Simulation summary

Task: estimate the GGA-PBE result for C15 Laves phase BaPd2 (element: H).
Answer: average binding energy Eb of H in the voids of the host lattice 0.23 eV/atom, ΔV/V0 on H insertion 5.7 %, energy above the convex hull of competing phases when fully loaded with hydrogen -4 meV per atom, ΔV per inserted H atom 7.5 Å^3 and mean hydrogen binding energy in the H-filled host 0.23 eV